First-principles data

formula	space group	case	functional	density of electronic states g(E) within roughly 0.4 eV on either side of the Fermi level [states/eV per atom]
BaMg2AuAg	I4mm	Y substituting for Ba, 1 in 5	r²SCAN	0.512